Calculated properties

[r2SCAN] Ac6OsO12 (space group R-3): ΔEf = -3.1 eV per atom